First-principles data

We ran revTPSS on Na3Tl3Ga2N6 (P-6) and found that its density of states within about 0.4 eV of the Fermi energy is 0.513 states/eV per atom.